Task: estimate the r2SCAN meta-GGA result for a substitutional Re impurity at the In site (ReIn) in ZnInGaO₄ (R3m) (ordered model, charge +1, 3 unpaired electrons).
Answer: distance of the rhenium atom from its nominal lattice position 0.01 Å